Task: estimate the PET-OMat-S (machine-learned potential) result for cubic Cs2TcBr6(110) surface in Fm-3m (11.1-Å-thick slab).
Answer: γ_surf 0.06 J m-2

Q: What does DFT (PBEsol) give for Np2Se5 in P42/nmc?
A: The electronic DOS in a window of about ±0.4 eV centered on the Fermi energy is 1.780 states/eV per atom and the near-E_F spin polarization is 91.84 %.

Task: estimate the SevenNet-l3i5 (machine-learned potential) result for Zr substituting for Ta in TaNi2Al5 in I4/mmm (1 in 5).
Answer: substitution energy E_sub -0.96 eV

Task: estimate the optPBE-vdW result for Au4ZnGe in Fddd.
Answer: electronic DOS in a window of about ±0.4 eV centered on the Fermi energy 0.366 states/eV per atom

Task: estimate the DFT (PBEsol) result for rhombohedral Co2Ag2Cu(11-20) surface in R3m (4.0-Å-thick slab).
Answer: theoretical band gap 0.00 eV

Task: estimate the DFT (PBEsol) result for a neutral Ir-on-Ge antisite (5-fold site) in Ir5Ge7 in I4mm (36-atom cell, Ge-rich).
Answer: ΔE_f 4.09 eV

Q: What does HSE06 hybrid DFT give for a substitutional tungsten impurity at the tin site (W_Sn) in Cr3Si-type Mo3Sn (1/8 substitution)?
A: The substitution energy E_sub is 0.69 eV.

Q: What does DFT-LDA give for tetragonal Zr2FeIn(110) surface in P4/mmm (6.7-Å-thick slab) (remark: doubtful)?
A: The magnetic moment is 0.00 μ_B/atom.

Task: estimate the RS-DDH result for a substitutional zinc impurity at the thallium site (Zn_Tl) (next to 2 At and 4 Br) in orthorhombic Tl4Br3At in Cmmm (1/16 substitution) (remark: doubtful).
Answer: theoretical largest eigenvalue gap in the neighborhood of the Fermi level 1.325 eV

Task: estimate the N12 result for tetragonal ScPd5Si in P4/mmm.
Answer: electronic DOS in a window of about ±0.4 eV centered on the Fermi energy 0.207 states/eV per atom

Q: What does r2SCAN meta-GGA give for the (100) surface of RbNa2TaSe4 in I-42m (11.3 Å film)?
A: The electron affinity is 3.75 eV.

Q: What does r2SCAN meta-GGA give for trigonal Li2PbF6 in P-31m?
A: The effective mass of electrons is 0.91 m₀.

Task: estimate the MACE-MPA-0 (machine-learned potential) result for tetragonal ordered TiCrAl3.5Ga2.5 in I-42m.
Answer: V/N 14.9 Å^3/atom

Task: estimate the MACE-MPA-0+D3(BJ) (machine-learned potential) result for Ga2AlIn3N6 in P1.
Answer: bulk elastic modulus 136 GPa

Task: estimate the r2SCAN+D3(BJ) result for monoclinic PbMn2Br6 in C2/m.
Answer: heat of formation -1.36 eV per atom

Task: estimate the PBE0 result for orthorhombic ordered Mg0.75Hg0.25Te0.5Se0.5 in Cmm2.
Answer: theoretical band gap 2.46 eV

Task: estimate the HSE06 hybrid DFT result for Al11RhO18 in Cm (close pair).
Answer: theoretical largest eigenvalue gap in the neighborhood of the Fermi level 4.442 eV, theoretical E_gap (HOMO-LUMO) 4.442 eV and pair association energy (negative favors association) 0.116 eV

Task: estimate the HSE06 hybrid DFT result for monoclinic Ga3P2As(010) surface in Cc (17.5-Å-thick slab).
Answer: γ_surf 0.77 J m-2

Q: What does LAK give for a substitutional indium impurity at the lead site (In_Pb) in β-LiPb (1/16 substitution) (remark: doubtful: it includes the strain energy of another functional's geometry)?
A: The substitution energy E_sub is -0.09 eV.

Q: What does HSE06 hybrid DFT give for a substitutional europium impurity at the lanthanum site (Eu_La) in hexagonal La2O3 (1/18 substitution)?
A: The substitution energy E_sub is 1.53 eV.

Q: What does revTPSS give for a substitutional arsenic impurity at the molybdenum site (As_Mo) in trigonal ZrMo2O8 in P-3m1 (25% As substitution)?
A: The total magnetic moment per cell is 1 Bohr magnetons and the largest atomic spin magnetic moment is 0.473 Bohr magnetons.

Task: estimate the vdW-DF result for tetragonal TiPtAuCu in I-4m2.
Answer: electronic DOS in a window of about ±0.4 eV centered on the Fermi energy 0.817 states/eV per atom

Task: estimate the HSE06 hybrid DFT result for the (11-20) surface of LaYBiTe in R3m (9.0 Å film) (remark: doubtful: it includes the strain energy of another functional's geometry).
Answer: γ_surf 0.84 J m-2

Q: What does PET-MAD-S 1.6 (machine-learned potential) give for a neutral Ir vacancy in IrAlO4 in I41md (48-atom cell, from the pure elements)?
A: The ΔE_f is 7.53 eV.

Task: estimate the HSE06 hybrid DFT result for the (110) surface of La3FeC3 in Cmcm (13.4 Å film).
Answer: magnetic moment 0.21 μ_B/atom

Q: What does PBEsol+SOC give for monoclinic CrFeSb4(110) surface in P2/m (5.5-Å-thick slab)?
A: The WF is 4.20 eV.

Task: estimate the HSE06 hybrid DFT result for cubic Co6BSn2(111) surface in Fm-3m (12.9-Å-thick slab) (remark: doubtful: it includes the strain energy of another functional's geometry).
Answer: γ_surf -1.10 J m-2

Q: What does HSE03 give for orthorhombic ScPtGe(001) surface in Pnma (3.7-Å-thick slab)?
A: The electronic DOS in a window of about ±0.2 eV centered on the Fermi energy is 0.546 states/eV per atom.

Q: What does vdW-DF-C09 give for rhombohedral Te2Se in R3m?
A: The V/N is 30.8 Å^3/atom.

Task: estimate the MS-PBEl result for a neutral native niobium interstitial (Nb_i) in orthorhombic NaBaNb2O6 in Cmmm (30-atom supercell, elemental reference states) (remark: doubtful: it includes the strain energy of another functional's geometry).
Answer: ΔE_f 3.99 eV

Task: estimate the DFT (PBEsol) result for a neutral Al-on-In antisite (site 1 of 2) in In4AlAs5 in Cm (30-atom cell, from the pure elements).
Answer: ΔE_f -0.43 eV

Task: estimate the EAM (force field) result for monoclinic PtPd6Au2(100) surface in C2/m (12.5-Å-thick slab).
Answer: γ_surf 1.64 J m-2